When tetragonal Ta5MoSi2 (P-4m2, No. 115) is calculated with DFT-r2SCAN, the atomic volume is 16 Å³/atom.
We ran r2SCAN+SOC on tetragonal ScPt6Zn (P4/mmm, No. 123) and found that its atomic volume is 15 Å³/atom.
When Ti4C2GeCd (P-6m2) is calculated with DFT-PBEsol, the atomic volume is 14 Å³/atom.
When tetragonal Sr2GeO4 (I4/mmm, No. 139) ((001) plane strained biaxially by +1%) is calculated with DFT-r2SCAN, the atomic volume is 13 Å³/atom.
We ran WC on cubic Sr3SbBr3 (Pm-3m, No. 221) and found that its atomic volume is 37 Å³/atom.
We ran MACE-MPA-0 (machine-learned potential) on Ta2V2CN3 (Pm) and found that its atomic volume is 10 Å³/atom.
When orthorhombic La2Ag4ZnIn3 (Amm2, No. 38) is calculated with r2SCAN+SOC, the atomic volume is 24 Å³/atom.
When cubic Tl3NbSe4 (I-43m, No. 217) is calculated with DFT (LDA), the atomic volume is 28 Å³/atom.
We ran DFT-HSE06 on orthorhombic ordered Ba0.25Ca0.75O (Cmmm, No. 65) and found that its atomic volume is 16 Å³/atom.
When orthorhombic SrPbAs (Cmcm, No. 63) is calculated with PET-OMat-S (machine-learned potential), the atomic volume is 31 Å³/atom.
When orthorhombic YCuZn (Cmcm, No. 63) is calculated with BEEF-vdW, the atomic volume is 19 Å³/atom.
We ran DFT-PBEsol on rhombohedral CsNa2BiBr6 (R3, No. 146) ((0001) plane strained biaxially by +1.2%) and found that its atomic volume is 35 Å³/atom.
When tetragonal Lu2NbPO8 (P-42m, No. 111) is calculated with DFT-r2SCAN, the atomic volume is 11 Å³/atom.
When trigonal Hf2CN4 (P-3m1, No. 164) is calculated with DFT-r2SCAN, the atomic volume is 12 Å³/atom.
We ran SevenNet-l3i5 (machine-learned potential) on monoclinic Sn3PbCl8 (Cm, No. 8) and found that its atomic volume is 31 Å³/atom.
When MgZnSeTe (R3m) (+0.8% biaxial strain in the (0001) plane) is calculated with DFT-PBEsol, the atomic volume is 27 Å³/atom.